Simulation summary

Crystal	Symmetry	Case	experiment	Method	Remark	Result
A15 Mo3Pt	Pm-3n, no. 223	-	-	DFT-PBE	-	heat of formation -0.11 eV atom⁻¹
AlB3N4	P-43m, no. 215	-	-	hybrid DFT (HSE06)	-	calculated energy gap 4.96 eV
Ge2InNbO6	Amm2, no. 38	-	-	AM05	-	conduction-band effective mass 0.81 mₑ
ThPd2Si2	I4/mmm, no. 139	+1.6% biaxial strain parallel to (001)	-	DFT-PBEsol	without LO-TO splitting	ω_max(Γ) 419 cm⁻¹
ordered Hf0.5Zr0.5N	P4/mmm, no. 123	-	-	DFT (LDA)	-	minimum optical phonon frequency ω_min at the Γ point (imaginary modes negative) 180.7 cm⁻¹
Mg2ZnCl6	C2/m, no. 12	in the Mg2CdCl6 lattice	-	PBE+D3(BJ)	-	static dielectric constant 7.1
Fe2LuSi2	I4/mmm	-	-	DFT-PBE	-	cell volume per atom 14.6 Å^3/atom
CaMn2Pb2	I4/mmm, no. 139	ferromagnetic (110) planes stacked antiferromagnetically	-	DFT-PBE	-	crystallographic density Dx 7.482 g/cm3; average nearest-neighbor distance ⟨dNN⟩ 2.910 Å
Er2SmFe2In4	P-1	-	-	DFT-PBE	4f levels left out	calculated lowest unoccupied minus highest occupied band energy on the Brillouin-zone sampling grid (can exceed the band gap, 0 if smaller than 0.1 eV) 0.00 eV
NaBiSn2O6	P4mm	at 3 GPa	-	DFT-PBE	-	conduction-band effective mass 0.27 mₑ
wurtzite MgTe	-	-	a = 4.54, c = 7.39 Å (wurtzite, 298 K)	DFT-PBE	doubtful	average nearest-neighbor distance ⟨dNN⟩ 2.817 Å; lattice parameter c 7.499 Å; average of the 4 shortest interatomic distances from the Mg site 2.818 Å
MgPdMnO4	Imma	-	-	DFT (r2SCAN)	-	maximum spin magnetic moment on a single atom 4.320 μ_B
AgAuPdSn	Pm, no. 6	-	-	DFT-PBEsol	-	average of the 12 shortest interatomic distances from the Au site 2.918 Å
Si3Sn	P-4m2	-	-	DFT (LDA)	without LO-TO splitting	ω_max(Γ) 459 cm⁻¹
RbCsPtI6	F-43m, no. 216	-	-	DFT-PBEsol	doubtful	direction-averaged hole mass mh (harmonic mean) 0.747 mₑ
Pb3Sn2S7	I4/mmm	-	-	DFT (LDA)	doubtful	density of states within about 0.4 eV of the Fermi energy 0.196 states/eV per atom
HfTiGe2Si2	F222	-	-	DFT-PBE	-	cell volume per atom 16.2 Å^3/atom
AuPb2Ge2	Aea2, no. 41	-	-	DFT (r2SCAN)	-	density of states within about 0.2 eV of the Fermi energy 0.426 states/eV per atom
K2SeBr6	Fm-3m, no. 225	under uniaxial strain of -0.5% in the [110] direction	-	DFT-PBE	doubtful	direction-averaged hole mass mh (harmonic mean) 1.163 mₑ
columbite TiO2	-	+1% biaxial strain in (010), no Poisson relaxation	unstrained TiO2 (anatase, I41/amd): smallest direct gap = 3.5 eV	GFN1-xTB (tight binding)	-	calculated min. direct gap 2.014 eV
KLaHfSnO6	P4mm	+3.6% biaxial strain in the (001) plane, other dimensions held	-	MACE-MPA-0 (machine-learned potential)	-	energy relative to the unstrained structure 36.18 meV per atom; mean in-plane stress σ∥ (positive = tensile) 10.54 GPa
KY3S3TeSe	P-6, no. 174	-	-	DFT-PBEsol	-	heat of formation -1.32 eV atom⁻¹
antiperovskite Mn3GaC	Pm-3m, no. 221	-	-	DFT (LDA)	-	heat of formation -0.14 eV atom⁻¹
Ag3CuAu8	C222, no. 21	-	-	RPBE	-	calculated energy gap 0.00 eV